r2SCAN meta-GGA predicts that InAs (F-43m) at a substitutional Mg doping level of 2.8×10²⁰ cm⁻³ (In-site dopant fraction x = 1.56%) (periodic array of neutral dopants, at the undoped r2SCAN+rVV10 lattice, site symmetry -43m) (remark: not checked against measurements) has a ⟨dNN⟩ around Mg of 2.582 angstrom, a displacement of the Mg atom from its ideal lattice site of 0.00 angstrom and a mean radius R1 of the replaced atom's first coordination shell in the dopant-free host of 2.634 angstrom.